DFT results

amorphous SiO2 surface carrying 4.1 × 10¹⁴ OH/cm², band of the bend of OH bonded to Si (mixed with the motion of the slab's own bonds; the 3rd highest in wavenumber of 3 such; one mode per cell) at the reacting site before the step O-H* + SiMe3(OEt) → O-SiMe2(OEt)* + CH4, 1.5 nm² supercell / r²SCAN+rVV10 (remark: one small patch, and a learned potential made the glass; less sure, as it couples to atoms that were held) / share of the named motion in the band: 69 %